First-principles data

Er2MgSe4 spinel, at 600 K / r²SCAN+rVV10 / cubic anharmonic force as a percentage of the harmonic force at classical thermal displacements: 28 / four-phonon scattering as a percentage of all scattering of heat-carrying phonons: 21 / wave-like tunneling share of κL in percent: 9